First-principles data

Zn2Mg9Sr3 [Immm, #71]; DFT-r2SCAN; hyperbolic window width 0.00 eV; ⟨ε_2^inter⟩ (800–2500 nm) 46
Dy5S7 [C2/m, #12]; DFT-r2SCAN; hyperbolic window width 0.61 eV; ⟨ε_2^inter⟩ (800–2500 nm) 3.3